{"formula": "zirconium titanium nitride Zr3TiN4", "sg": "R-3m, rhombohedral", "xc": "r²SCAN, intrinsic part, bands filled at 300 K", "r2SCAN spin Hall conductivity with spin polarization parallel to the spin current [ħ/e S/cm]": 42, "spin-Hall conductivity (SHC) at the r²SCAN level [ħ/e S/cm]": -54}
{"formula": "cesium manganese bromide Cs3MnBr5", "sg": "I4/mcm, tetragonal", "xc": "r²SCAN", "density [g/cm^3]": 3.91, "signed distance to the hull of all other phases (positive above) [meV per atom]": -5, "cohesive energy per atom [eV per atom]": 3.14, "experiment": "density = 3.95 g/cm³ (Cs3CoCl5 type, X-ray density, X-ray powder diffraction)"}
{"formula": "NiIrSi", "sg": "F-43m", "case": "(210) surface, no spin", "xc": "r²SCAN", "WF [eV]": 5.1}
{"formula": "TiCu3 intermetallic", "sg": "Pmmn, orthorhombic", "case": "(011)-oriented surface", "xc": "r²SCAN", "WF [eV]": 4.7}
{"formula": "niobium tungsten silicide Nb2WSi2", "sg": "P4/mbm, tetragonal", "case": "(201)-oriented surface", "xc": "r²SCAN", "specific surface energy [J/m2]": 2.2}
{"formula": "LiSc3Ru2 intermetallic", "sg": "P4/mmm, tetragonal", "case": "(001)-oriented surface", "xc": "r²SCAN", "specific surface energy [J/m2]": 0.6}
{"formula": "YFe8Al4 intermetallic", "sg": "I4/mmm, tetragonal", "xc": "r²SCAN", "G [GPa]": 64, "modulus of elasticity [GPa]": 164}
{"formula": "GaAlN2", "sg": "Pmc21", "xc": "HSE06", "formation enthalpy [eV per atom]": -1.0}
{"formula": "Tb2CI2", "sg": "P-3m1, trigonal", "xc": "HSE06", "remark": "4f levels left out", "theoretical bandgap [eV]": 1.0}
{"formula": "zinc-blende GaAs", "sg": "F-43m, cubic", "xc": "Boltzmann equation in r²SCAN", "relative coherence contribution to the lattice thermal conductivity at room temperature (BTE, r2SCAN) [%]": 0.28, "max/min LTC anisotropy at room temperature (DFT-r2SCAN + BTE)": 1.00, "minimum principal component of κph(300 K) from the BTE at the r²SCAN level [W/m·K]": 44.24, "mean relative phonon linewidth at room temperature (BTE, r2SCAN) [%]": 0.47, "average κL (r2SCAN, 300 K) [W/m·K]": 44.2, "experiment": "thermal conductivity = 0.46 W/(cm K) (300 K)"}
{"formula": "aluminum ruthenium oxide AlRuO4", "sg": "P2_1/c, monoclinic", "xc": "HSE06", "theoretical bandgap [eV]": 1.8}
{"formula": "Lu11Sn10 intermetallic", "sg": "I4/mmm, tetragonal", "xc": "r²SCAN", "density [g/cm^3]": 9.61, "signed distance to the hull of all other phases (positive above) [meV per atom]": -3, "cohesive energy per atom [eV per atom]": 4.53, "DOS at EF [per eV per atom]": 0.55}
{"formula": "SrRhBi", "sg": "P21/c", "case": "(20-1) surface", "xc": "r²SCAN", "specific surface energy [J/m2]": 0.6}
{"formula": "HoFe2Ge2", "sg": "I4/mmm", "case": "compare: elements", "xc": "RPBE", "remark": "4f moments left out", "maximum local magnetic moment (RPBE) [μB]": 2.43}
{"formula": "chalcopyrite BeSiAs2", "case": "temperature: 300", "xc": "HSE06", "lattice thermal conductivity along the most conductive direction at room temperature from the Boltzmann transport equation with HSE06 [W/m·K]": 140.33, "orientation-averaged phonon thermal conductivity at room temperature excluding phonon-isotope scattering (BTE with the HSE06 hybrid functional) [W/m·K]": 140.02, "fractional four-phonon scattering rate Γ4/Γ_tot of heat-carrying phonons at room temperature from the HSE06 Boltzmann transport equation (BTE) [%]": 14.4, "phonon MFP at 50% of cumulative κL at room temperature from the HSE06 Boltzmann transport equation [nm]": 434.1, "κph(300 K) along a from HSE06 Boltzmann transport calculations [W/m·K]": 137.73, "HSE06 phonon thermal conductivity in the b direction at room temperature from Boltzmann transport theory [W/m·K]": 137.73}
{"formula": "SrPb2(BO3)2", "sg": "P-3, trigonal", "xc": "r²SCAN+rVV10", "formation enthalpy [eV per atom]": -2.3}
{"formula": "Al2TeSe2", "sg": "I41md", "xc": "r²SCAN+rVV10", "lattice contribution to the thermal conductivity along a at room temperature (Boltzmann transport, r2SCAN functional) [W/m·K]": 3.51, "lattice thermal conductivity along the b axis at room temperature (BTE, r2SCAN) [W/m·K]": 3.51, "κL along c at room temperature (r2SCAN-BTE) [W/m·K]": 3.83, "Λ50 at room temperature (phonon BTE, r2SCAN) [nm]": 160.4, "κL (avg., isotopically pure, 300 K, r2SCAN-BTE) [W/m·K]": 3.69, "4ph scattering rate Γ_4ph normalised by the total rate for heat-carrying modes at room temperature (BTE with r2SCAN force constants) [%]": 12.6}
{"formula": "Sc4In3Al intermetallic", "sg": "P4/mmm, tetragonal", "xc": "LDA", "bulk modulus B0 [GPa]": 83}
{"formula": "In2V2O7", "sg": "C2/m", "case": "(010) surface", "xc": "r²SCAN", "ionization potential (IP) [eV]": 5.2}
{"formula": "zirconium aluminum carbide Zr3AlC", "sg": "Cmcm, orthorhombic", "case": "(130)-oriented surface", "xc": "r²SCAN", "specific surface energy [J/m2]": 1.9}
{"formula": "Ag2BeGeTe4", "sg": "I-4", "xc": "HSE06", "theoretical bandgap [eV]": 1.0}
{"formula": "magnesium mercury telluride Mg3HgTe4", "sg": "P-43m, cubic", "case": "(331)-oriented surface", "xc": "r²SCAN+rVV10", "specific surface energy [J/m2]": 0.5}
{"formula": "V2Si4O11", "sg": "P-1", "case": "temperature: 300", "xc": "Boltzmann equation in PET-OMat, on a structure that the potential relaxed and DFT didn't", "average fractional linewidth Γ/ω at room temperature from the phonon BTE with an ML potential [%]": 3.70, "off-diagonal share of the lattice thermal conductivity at room temperature in an MLIP-based BTE calculation [%]": 31.00, "four-phonon scattering fraction for heat-carrying phonons at room temperature (BTE, MLIP) [%]": 15.0, "MLIP-BTE mean free path Λ50 at 50% thermal conductivity accumulation at room temperature [nm]": 7.8}
{"formula": "silver indium sulfide AgInS2", "sg": "Pna2_1, orthorhombic", "xc": "r²SCAN", "density [g/cm^3]": 4.83, "signed distance to the hull of all other phases (positive above) [meV per atom]": -31, "cohesive energy per atom [eV per atom]": 3.37, "experiment": "AgInS2 (chalcopyrite, I-42d): density = 5 g/cm³ (low-temperature form)"}